HSE06 on r²SCAN geometries run on indium zinc oxide (amorphous, 1 In per 1 Zn), Zn atom (bonded to 3 O; to 4 O without the defect; 1.99 Å from the defect) at an O vacancy (charge 0; the missing O was bonded to 1 In and 3 Zn; nearest metals In at 1.9 Å, Zn at 2.0 Å, Zn at 2.3 Å, Zn at 2.4 Å and In at 2.9 Å) (remark: such values missed their lab check; a learned potential made the glass; it may ionize in a larger cell) finished: QCC C_Q for Zn-67 = 12.8 MHz
r2SCAN meta-GGA run on amorphous Ga-Zn oxide (Ga:Zn = 2:1), Zn atom (with a share of the trapped electrons; neighbours O at 2.05, 2.05 and 2.09 Å; nearest metal Ga at 2.54 Å; 2.11 Å from the defect) at an O vacancy holding one H (charge -1; as H on metal; the missing O was bonded to 2 Ga and 2 Zn; nearest metals Ga at 1.8 Å, Zn at 2.1 Å, Zn at 2.1 Å, Ga at 2.4 Å and Ga at 3.3 Å) (remark: such values missed their lab check; a learned potential made the glass; metals trap two of the electrons; includes a lasting rearrangement of the glass) finished: QCC C_Q for Zn-67 = -12.4 MHz, quadrupole asymmetry parameter η = 0.49
HSE06 on r²SCAN geometries run on indium zinc oxide (amorphous, 1 In per 2 Zn), Zn atom (bonded to 5 O; 3.56 Å from the defect) at interstitial H (charge -1; as H on metal; nearest metals Zn at 1.6 Å, Zn at 1.9 Å, In at 2.2 Å, Zn at 3.0 Å and In at 3.4 Å) (remark: such values missed their lab check; a learned potential made the glass; usually not the lowest form at this charge) finished: QCC C_Q for Zn-67 = -10.9 MHz
HSE06 on r²SCAN geometries run on gallium zinc oxide (amorphous, 1 Ga per 2 Zn), Zn atom (bonded to 4 O; 3.33 Å from the defect) at an O vacancy (charge +2; the missing O was bonded to 3 Zn; nearest metals Zn at 2.1 Å, Zn at 2.7 Å, Zn at 2.7 Å, Ga at 3.2 Å and Zn at 3.3 Å) (remark: such values missed their lab check; a learned potential made the glass; includes a lasting rearrangement of the glass) finished: QCC C_Q for Zn-67 = 21.4 MHz
r2SCAN meta-GGA run on a-InGaZnO (In:Ga:Zn = 2:1:3), Zn atom (bonded to 4 O; 2.51 Å from the defect) at an O vacancy holding two H (charge +2; as one H on metal and a hydroxyl; the missing O was bonded to 2 In and 2 Zn; nearest metals In at 2.1 Å, In at 2.2 Å, Zn at 2.6 Å, Zn at 3.1 Å and Zn at 3.2 Å) (remark: such values missed their lab check; a learned potential made the glass) finished: QCC C_Q for Zn-67 = 23.2 MHz, quadrupole asymmetry parameter η = 0.46
r2SCAN meta-GGA run on amorphous InGaZnO4 (cooled at 3 K/ps), Zn atom (neighbours O at 1.93, 2.02, 2.04 and 2.25 Å; H at 1.82 Å; nearest metal In at 2.80 Å; 1.82 Å from the defect) at an O vacancy with one H 2.2 Å away (charge -1; as H on metal; the missing O was bonded to 1 In, 1 Ga and 2 Zn; the metals nearest to the vacant site are Ga at 1.7 Å, Zn at 1.8 Å, Zn at 2.3 Å, In at 2.4 Å and Zn at 2.9 Å) (remark: such values missed their lab check; a learned potential made the glass; metals trap two of the electrons, and in HSE06 such forms are almost never as stable as charge +1) finished: QCC C_Q for Zn-67 = -18.8 MHz, quadrupole asymmetry parameter η = 0.18
r2SCAN meta-GGA run on gallium zinc oxide (amorphous, 1 Ga per 5 Zn), Zn atom (bonded to 4 O; 3.09 Å from the defect) at an O vacancy (charge +2; the missing O was bonded to 4 Zn; nearest metals Zn at 1.6 Å, Zn at 1.9 Å, Zn at 2.2 Å, Zn at 2.5 Å and Zn at 3.1 Å) (remark: such values missed their lab check; a learned potential made the glass; includes a lasting rearrangement of the glass) finished: QCC C_Q for Zn-67 = 38.9 MHz, quadrupole asymmetry parameter η = 0.38
HSE06 on r²SCAN geometries run on a-InGaZnO (In:Ga:Zn = 5:1:6), Zn atom (bonded to 4 O at 1.93 to 2.03 Å), pristine, quenched model 7 (remark: such values missed their lab check; a learned potential made the glass) finished: QCC C_Q for Zn-67 = 22.8 MHz
HSE06 on r²SCAN geometries run on amorphous In-Ga-Zn oxide (In:Ga:Zn = 1:3:6), Zn atom (bonded to 4 O; 3.70 Å from the defect) at an O vacancy (charge +2; the missing O was bonded to 2 Ga and 2 Zn; nearest metals Zn at 2.1 Å, Ga at 2.5 Å, Zn at 2.5 Å, Ga at 3.3 Å and Ga at 3.3 Å) (remark: such values missed their lab check; a learned potential made the glass; includes a lasting rearrangement of the glass) finished: QCC C_Q for Zn-67 = 14.5 MHz
r2SCAN meta-GGA run on indium zinc oxide (amorphous, 1 In per 5 Zn), Zn atom (bonded to 4 O; 3.01 Å from the defect) at interstitial H (charge -1; as a hydroxyl; nearest metals Zn at 2.4 Å, Zn at 2.4 Å, Zn at 2.6 Å, Zn at 2.8 Å and In at 2.9 Å) (remark: such values missed their lab check; a learned potential made the glass; it may ionize in a larger cell; metals trap two of the electrons, and in HSE06 such forms are almost never as stable as charge +1) finished: QCC C_Q for Zn-67 = -22.1 MHz, quadrupole asymmetry parameter η = 0.88
LAK on r²SCAN geometries run on a-InGaZnO (In:Ga:Zn = 5:1:3), Zn atom (bonded to 3 O and 1 H; to 4 O without the defect; 1.73 Å from the defect) at an O vacancy holding two H (charge 0; as two H on metals; the missing O was bonded to 2 In and 2 Zn; nearest metals In at 2.1 Å, Zn at 2.3 Å, In at 2.4 Å, Zn at 2.6 Å and Zn at 3.7 Å) (remark: such values missed their lab check; a learned potential made the glass) finished: QCC C_Q for Zn-67 = -36.3 MHz
r2SCAN meta-GGA run on a-InGaZnO (In:Ga:Zn = 2:1:2), Zn atom (bonded to 5 O at 1.97 to 2.46 Å), pristine, quenched model 7 (remark: such values missed their lab check; a learned potential made the glass) finished: QCC C_Q for Zn-67 = -19.2 MHz, quadrupole asymmetry parameter η = 0.41
r2SCAN meta-GGA run on a-InGaZnO (In:Ga:Zn = 1:1:2), Zn atom (bonded to 4 O; 3.89 Å from the defect) at an O vacancy holding two H (charge 0; as two H on metals; the missing O was bonded to 1 In, 1 Ga and 2 Zn; nearest metals In at 2.1 Å, Zn at 2.1 Å, Zn at 2.1 Å, Ga at 2.5 Å and Zn at 3.4 Å) (remark: such values missed their lab check; a learned potential made the glass) finished: QCC C_Q for Zn-67 = 22.7 MHz, quadrupole asymmetry parameter η = 0.62
HSE06 on r²SCAN geometries run on amorphous In-Ga-Zn oxide (In:Ga:Zn = 1:1:4), Zn atom (bonded to 4 O; to 5 O without the defect; 2.45 Å from the defect) at an O vacancy with one H 4.2 Å away (charge -1; as H on metal; the missing O was bonded to 1 In and 3 Zn; the metals nearest to the vacant site are Ga at 1.5 Å, In at 1.8 Å, Zn at 2.5 Å, Zn at 2.6 Å and Zn at 3.3 Å) (remark: such values missed their lab check; a learned potential made the glass; metals trap two of the electrons, and in HSE06 such forms are almost never as stable as charge +1) finished: QCC C_Q for Zn-67 = 29.5 MHz
HSE06 on r²SCAN geometries run on a-InGaZnO (In:Ga:Zn = 1:2:1), Zn atom (with a share of the trapped electrons; neighbours O at 2.02, 2.06 and 2.14 Å; nearest metal In at 2.59 Å; 3.03 Å from the defect) at an O vacancy holding one H (charge -1; as H on metal; the missing O was bonded to 1 In, 1 Ga and 1 Zn; nearest metals Ga at 1.8 Å, Zn at 2.1 Å, In at 2.6 Å, Zn at 3.0 Å and Ga at 3.2 Å) (remark: such values missed their lab check; a learned potential made the glass; it may ionize in a larger cell; metals trap two of the electrons, and in HSE06 such forms are almost never as stable as charge +1) finished: QCC C_Q for Zn-67 = -16.9 MHz, quadrupole asymmetry parameter η = 0.79
LAK on r²SCAN geometries run on a-InGaZnO (In:Ga:Zn = 1:3:2), Zn atom (bonded to 4 O; 2.42 Å from the defect) at interstitial H (charge -1; as a hydroxyl; nearest metals Zn at 2.3 Å, Zn at 2.4 Å, Ga at 2.6 Å, In at 2.6 Å and In at 3.0 Å) (remark: such values missed their lab check; a learned potential made the glass; metals trap two of the electrons, and in HSE06 such forms are almost never as stable as charge +1) finished: QCC C_Q for Zn-67 = -33.5 MHz
LAK on r²SCAN geometries run on gallium zinc oxide (amorphous, 5 Ga per 1 Zn), Zn atom (bonded to 5 O; 3.69 Å from the defect) at interstitial H (charge -1; as H on metal; nearest metals Zn at 1.6 Å, Ga at 1.7 Å, Ga at 3.0 Å, Ga at 3.1 Å and Ga at 3.6 Å) (remark: such values missed their lab check; a learned potential made the glass; usually not the lowest form at this charge) finished: QCC C_Q for Zn-67 = 18.4 MHz
HSE06 on r²SCAN geometries run on indium zinc oxide (amorphous, 1 In per 3 Zn), Zn atom (bonded to 3 O; to 4 O without the defect; 1.68 Å from the defect) at an O vacancy with one H 2.1 Å away (charge -1; as H on metal; the missing O was bonded to 2 In and 2 Zn; the metals nearest to the vacant site are Zn at 1.7 Å, In at 2.0 Å, Zn at 2.3 Å, In at 2.6 Å and Zn at 2.6 Å) (remark: such values missed their lab check; a learned potential made the glass; it may ionize in a larger cell; metals trap two of the electrons, and in HSE06 such forms are almost never as stable as charge +1) finished: QCC C_Q for Zn-67 = 15.7 MHz
HSE06 on r²SCAN geometries run on indium zinc oxide (amorphous, 2 In per 1 Zn), Zn atom (bonded to 5 O at 1.97 to 2.46 Å), pristine, quenched model 8 (remark: such values missed their lab check; a learned potential made the glass) finished: QCC C_Q for Zn-67 = -11.4 MHz
HSE06 on r²SCAN geometries run on gallium zinc oxide (amorphous, 1 Ga per 1 Zn), Zn atom (bonded to 5 O; to 4 O without the defect; 2.47 Å from the defect) at an O vacancy (charge +2; the missing O was bonded to 1 Ga and 2 Zn; nearest metals Zn at 2.5 Å, Zn at 2.5 Å, Ga at 2.8 Å, Ga at 3.1 Å and Ga at 3.4 Å) (remark: such values missed their lab check; a learned potential made the glass; includes a lasting rearrangement of the glass) finished: QCC C_Q for Zn-67 = 34.4 MHz